melt-quenched amorphous 93.6SiO2-3.7P2O5-2.7Al2O3 (mol%)
functional: r2SCAN meta-GGA
remark: a learned potential made the glass
static dielectric constant: 4.037